Calculated properties

1. free-standing HfO2 slab (parent phase: polar orthorhombic Pca21, orientation: (111), cation layers: 5), polar c axis, O-rich positive face and O-poor negative face, 1 O²⁻ each way per 45 Å² cell: PBEsol on r2SCAN+rVV10 geometries (remark: not checked against measurements; includes the effect of the field from its faces' net charge) energy change from the bare film (per pair of charges put on the faces, negative if favorable) 0.007 eV
2. a free-standing (100) film of 6 cation layers cut from polar orthorhombic (Pca21) ZrO2, polar axis c, with 3 H2O taken up on each face per 26 Å² cell: r2SCAN on r2SCAN+rVV10 geometries (remark: the same calculation in r2SCAN+rVV10 missed its lab check; the bare film is only metastable) energy change from the bare film (per H2O taken up, negative if favorable) -1.076 eV